Calculated properties

Q: What does HSE06 ΔSCF on r2SCAN+rVV10 geometries give for a surface Ga atom (bonded to 4 O, and to C of the adsorbate; 0.3 Å above the adsorbate-free surface's top heavy atom) beside reacted hexafluorobutadiene (split into F (on Ga) and C4F5 (on Ga and O)) on beta-Ga$_2$O$_3$ (010) (clean surface) (0.73 nm⁻² coverage) (remark: its lab check passed, but had no case like this; the surface is metastable, as it has a lower form; other products may be lower)?
A: The core-level Ga 2p3/2 binding-energy shift (relative to the substrate's own line) is 0.42 eV.